Crystal	Symmetry	Case	Method	Remark	Result
Y₅Si₄	#14	-	DFT-r2SCAN	-	net magnetic moment μ 0.05 μB/atom
CuP15	P-1	-	derived from HSE06, and from the study of doping limits (r²SCAN+rVV10, against HSE06's band edges)	-	width of the Fermi-level window between the doping limits 0.92 eV
La2Tl5Sn3	Cmmm	-	DFT-r2SCAN	-	E_f -0.38 eV/atom
Ir₁₀Au₂₂Be₁₅(001) surface	#6	-	DFT-r2SCAN	on the first side of (001), next to Au	DFT-r2SCAN reaction barrier for H₂O dissociation from the adsorbed molecular precursor 1.61 eV; DFT-r2SCAN reaction barrier for H₂O dissociation starting from the free molecule and clean surface 1.39 eV; dissociative chemisorption energy of H₂O with fragments on neighbouring sites at the r²SCAN level 0.95 eV; DFT-r2SCAN transition-state energy for bond cleavage in H₂O 1.39 eV
Hf₂CN	#166	-	DFT-r2SCAN	-	equilibrium crystal shape (ECS) elongation 1; particle flatness (Wulff model) 1; Wulff area ratio A_{hkl}/A_total for the dominant form 99 %; average surface energy of the equilibrium crystal shape 1.74 J/m2; 5 nm particle formation energy -1.365 eV/atom; equilibrium crystal shape (ECS) sphericity Ψ 0.81
Rb₃BiO₃	#198	-	DFT-HSE06	-	net magnetic moment μ 0.00 μB/atom
RhBiSb(100) surface	#14	-	DFT-r2SCAN	-	r2SCAN molecular adsorption energy of H₂ -0.25 eV
Li₄₇MoO₂₃N	#6	-	DFT-r2SCAN	-	net magnetic moment μ 0.00 μB/atom
B₁₄As₃P₁₁	#115	H interstitial defect	the study of a defect (r²SCAN+rVV10, against HSE06's band edges)	-	energy of formation of the defect with the Fermi energy at the gap centre, in the growth limit that favours it 3.31 eV
PrGaO₃	#62	ion: O, by: vacancy, directions: 1	a search for hops corrected in HSE06 (with a learned potential, which alone relaxed some or all structures)	here with no correction for the supercell's size	V_O hopping barrier E_mig for the easiest percolating pathway at the HSE06 level 0.35 eV
BaCu₂O₄	#69	-	r²SCAN+U	-	elastic shear modulus 29 GPa; Young's modulus of elasticity 76 GPa
Ru10Ir17	F-43m	-	DFT-PBEsol	-	theoretical density 19.08 g/cc; decomposition energy (negative if stable) 32 meV/atom; total DOS at the Fermi energy 0.98 per eV per atom
ZrRuIrGa(010) surface	#47	-	DFT-r2SCAN	-	surface energy σ 2.37 J/m2
Mg₁₀Mn₃O₁₆	#12	-	r²SCANh	-	net magnetic moment μ 0.00 μB/atom
Ni₃Ga₃Ge₂	#160	-	DFT-r2SCAN	-	E_f -0.30 eV/atom
Sr₈ScV₃O₁₆(001) surface	#2	on: anion	r²SCAN+U	-	E_ads(H) on an anion -0.89 eV